According to DFT (LDA), Ag1 Cd4 Li4 Ti1 (space group P4/m, No. 83) (remark: doubtful: it includes the strain energy of another functional's geometry) has an enthalpy of mixing ΔH_mix from the P4/m end members Li2Cd2Ag and Li2Cd2Ti of 50.94 meV atom⁻¹.
According to r²SCAN+D3(BJ), vanadium replacing Ta in TaTe4 (tantalum tetratelluride) (space group P4/mcc, No. 124) (sublattice concentration 1/8) (remark: doubtful: the moment doesn't fit the electron count, so bands are partly filled on this k-mesh) has a total spin moment per cell of 1.651 μB and a largest atomic spin magnetic moment of 1.773 μB.
At the DFT (PBEsol) level, the Ag4 Al1 Zn5(110) surface (space group P4/mmm, No. 123) (3.9 Å thick film) shows a γ_surf of 1.08 J/m².
According to PET-OMAD-S (machine-learned potential), In2AlPSb2 (space group Pm) has a Voigt–Reuss–Hill shear modulus of 21.95 GPa, a Hill-averaged Young's modulus of 57.49 GPa, a maximum phonon frequency at Γ (simulation cell) of 394.0 cm^-1, a Voigt-Reuss-Hill Poisson ratio ν_VRH of 0.310, a H_V (empirical estimate) of 3.315 GPa and a longitudinal sound velocity v_l (polycrystalline) of 3.980 km/s.
At the HISS+SOC level, the Ga3 In1 P3 Sb1(11-20) surface (space group P3m1, No. 156) (8.1 Å thick film) shows a conduction band minimum below the vacuum level of 3.60 eV.
According to HSEsol, Ge1 Ti2 (space group P4/nmm, No. 129) has a density of states within about 0.2 eV of the Fermi energy of 0.648 states/eV per atom.
At the optB86b-vdW level, Pt3PdCo2Si6 (space group Pmm2) shows a density of states within about 0.4 eV of the Fermi energy of 0.297 states/eV per atom.
At the SevenNet-0 (machine-learned potential) level, La1 P2 Sb1 (space group Cm, No. 8) shows a K_0 of 62 GPa.
According to DFT (r2SCAN), Al3 Ga3 In1 N7 (space group Cm, No. 8) has an average electron effective mass of 0.23 m0.
According to DFT (r2SCAN), the Hf4 In1 Sn1(101) surface (space group P4/mcc, No. 124) (6.5 Å thick film) has a mean nearest-neighbour (NN) spacing of 2.912 angstrom, a height difference between the highest and lowest nuclei in the film of 5.131 angstrom and a shortest interatomic contact of 2.863 angstrom.
According to HSE06+D3(BJ), Nb3 Te8 V1 (space group R-3m, No. 166) (remark: not the ground state) has a calculated energy gap of 0.00 eV.
At the DFT (r2SCAN) level, the (11-20) surface of IrCo4Ni3 (space group P3m1) (3.8 Å film) (remark: doubtful: the cell isn't fully relaxed) shows a net magnetization of 1.40 μB per atom.
According to r²SCAN+rVV10, Ca3 In1 N3 (space group Cmcm, No. 63) has an average electron effective mass of 0.21 m0.
According to DFT (r2SCAN), Au replacing Rh (Au_Rh) (site 1 of 3) in Ir1 Pt4 Rh5 (space group P4/mmm, No. 123) (doped with 5% gold) has a density of states within about 0.4 eV of the Fermi energy of 1.427 states/eV per atom.
According to DFT (PBEsol), NaICl2 (space group P63/mmc) has a C44 of -1.25 GPa.
According to MACE-MPA-0 (machine-learned potential), the Al3 Ga2 Zn2(100) surface (space group C2/m, No. 12) (11.4 Å thick film) has a γ_surf of 0.69 J/m².